Calculations on the decomposition of adsorbed Rh(cyclo[C(CHCH$_3$)CHCHCHCH])(1,3-cyclohexadiene) to adsorbed Rh(1,3-cyclohexadiene) and adsorbed cyclo[C(CHCH$_3$)CHCHCHCH] on the (100) surface of rhodium (chd: 1,3-cyclohexadiene) with r2SCAN+rVV10//rev-vdW-DF2 (remark: the same calculation in rev-vdW-DF2 missed its lab check; a bond is so stretched that an adsorbate may be little more than its pieces; an adsorbate's ring lies on the surface, and has nearly left its metal; the barrier may be far too high, as the path may not begin at the reactant's lowest pose; the path may not begin at the reactant's pose; DFT didn't follow the whole path) yield a transition-state energy relative to the adsorbed reactant of 0.56 eV.